Calculated properties

Formula	Case	Theory	Remark	Result
an isolated pair of neutral F and Re atoms	lowest electronic state found, relative to the separate atoms	scalar-relativistic PBE0	not checked against measurements; lacks spin-orbit coupling, which matters here	energy relative to the separated atoms at R = 1.4 Å 2.969 eV; energy relative to the separated atoms at R = 1.5 Å -0.783 eV; energy relative to the separated atoms at R = 1.6 Å -2.833 eV
Ti + Hf system (two neutral atoms in free space)	ΔE = E_pair − ΣE_atom, lowest electronic state identified	scalar-relativistic MP2	not checked against measurements; lacks spin-orbit coupling, which matters here	energy relative to the separated atoms at R = 1.1 Å 76.55 eV; energy relative to the separated atoms at R = 1.2 Å 46.66 eV; energy relative to the separated atoms at R = 2 Å -0.972 eV
Rb + Cd system (two neutral atoms in free space)	ΔE = E_pair − ΣE_atom, lowest electronic state identified	scalar-relativistic ωB97M-V	not checked against measurements	energy relative to the separated atoms at R = 1.3 Å 62.24 eV; energy relative to the separated atoms at R = 1.4 Å 43.13 eV; energy relative to the separated atoms at R = 1.5 Å 30.29 eV; energy relative to the separated atoms at R = 1.6 Å 21.56 eV; energy relative to the separated atoms at R = 1.8 Å 11.42 eV; energy relative to the separated atoms at R = 2 Å 6.409 eV
an isolated pair of neutral Li and Fe atoms	lowest electronic state found, relative to the separate atoms	scalar-relativistic Hartree-Fock	not checked against measurements	energy relative to the separated atoms at R = 0.3 Å 709.4 eV; energy relative to the separated atoms at R = 0.35 Å 480.7 eV; energy relative to the separated atoms at R = 0.4 Å 338.5 eV; energy relative to the separated atoms at R = 0.45 Å 246.8 eV; energy relative to the separated atoms at R = 0.5 Å 185.4 eV; energy relative to the separated atoms at R = 0.6 Å 110.6 eV